[PET-MAD-S 1.6 (machine-learned potential)] Y2TiIr3 (P4/mmm): min. optical phonon freq. at Γ (imag. as negative) = 58.86 cm-1
[GGA-PBEsol] tetragonal CuGa2PSe2 (I-4m2, #119): second-order elastic constant C33 = 107.5 GPa, second-order elastic constant C44 = 47.12 GPa, isotropic Poisson ratio (VRH) = 0.294, vL (polycrystal) = 4.890 km s⁻¹, transverse elastic wave velocity in the polycrystal = 2.642 km s⁻¹, θD from elastic constants = 318.1 K
[HSE] monoclinic Sn4Ge2Se3Te3 (P2/m, #10), at 2 gigapascals: calculated band gap Eg = 0.00 eV
[HSE] orthorhombic Pt3Ir2Al (Cmmm, #65): N(E) within ~0.4 eV of EF = 0.727 states/eV per atom
[r2SCAN+D3(BJ)] rhombohedral C4Cl3CoO4Ge (R3, #146), at 1 gigapascals: cell volume per atom = 17.6 Å³ per atom
[HSE] cubic WO3, [110]–[001] shear strain: +4.5%: calculated band gap Eg = 1.67 eV [experiment: WO3 (P21/c): band gap 2.8 eV (n-type)]
[r²SCAN] monoclinic Ge6Se5 (C2/m, #12): N(E) within ~0.4 eV of EF = 0.343 states/eV per atom
[GGA-PBEsol] CrMoC2 (P-6m2): bulk modulus = 365 GPa
[MACE-MPA-0 (machine-learned potential)] tetragonal TbYIn2Al4 (P4/mmm, #123) (remark: without LO-TO splitting): highest Γ-point phonon frequency = 236 cm-1
[GGA-PBEsol] triclinic CuZn2P2O8 (P-1, #2), -2.4% (100) biaxial strain: magnetic moment = 0.08 μB/atom
[r²SCAN] tetragonal FeAu12In3 (P4/mmm, #123): N(E) within ~0.4 eV of EF = 0.410 states/eV per atom, spin polarisation in the vicinity of the Fermi level = -24.83 %, largest local spin magnetic moment μ_spin = 3.328 Bohr magnetons
[PBEsol+D3] trigonal CsAgGeF6 (P312, #149): G_Hill = 8.81 GPa, Hill-averaged Young's modulus = 24.02 GPa, second-order elastic constant C11 = 61.31 GPa, second-order elastic constant C12 = 46.23 GPa, second-order elastic constant C13 = 25.36 GPa
[GLLB-SC] trigonal Ga5Al3Se5S3 (P3m1, #156), at 6 gigapascals: calculated Eg^dir = 2.297 eV
[GGA-PBEsol] Ge2SnSiO8 (Pmmm): cell volume per atom = 9.8 Å³ per atom
[PET-OMat-S (machine-learned potential)] tetragonal Ir8Co (I4/mmm, #139) (remark: without LO-TO splitting): highest Γ-point phonon frequency = 194 cm-1
[GGA-PBEsol] tetragonal Cs5AuO2Se (P4/mmm, #123): second-order elastic constant C33 = 52.63 GPa, second-order elastic constant C44 = 5.09 GPa, isotropic Poisson ratio (VRH) = 0.332, vL (polycrystal) = 2.577 km s⁻¹, transverse elastic wave velocity in the polycrystal = 1.292 km s⁻¹, θD from elastic constants = 130.3 K